| Compound | Space group | System | Functional | Surface energy σ [J m-2] |
|---|---|---|---|---|
| Ga3SbS4 | I4/mmm | (100) surface, 13.5 Å film | MACE-MPA-0 (machine-learned potential) | 0.06 |